Calculated properties

| Formula | Space group | Method | Result |
|---|---|---|---|
| CsMgScTe3 | Cmcm | r²SCAN+rVV10 | Mg quadrupolar coupling magnitude 3.24 MHz; highest NQR transition frequency for Mg 0.956 MHz; electric field gradient Vzz at Sc 1.90 ×10²¹ V/m²; Sc quadrupolar asymmetry parameter ηQ 0.05; Sc quadrupolar coupling magnitude 10.1 MHz; highest NQR transition frequency for Sc 2.17 MHz |
| NiNTe | P2_1/c | r²SCAN+rVV10 | N quadrupolar coupling magnitude 5.55 MHz; highest NQR transition frequency for N 4.17 MHz; electric field gradient Vzz at Te 19.5 ×10²¹ V/m²; Te quadrupolar asymmetry parameter ηQ 0.61 |